Computed values

As1 Ge3 S2 Y6 (space group C2/m); r2SCAN meta-GGA; resistivity–mean free path product along the worst axis 46.6 ×10⁻¹⁶ Ω m²
B24 K3 Lu1 (space group Amm2); r2SCAN meta-GGA; resistivity–mean free path product along the worst axis 135 ×10⁻¹⁶ Ω m²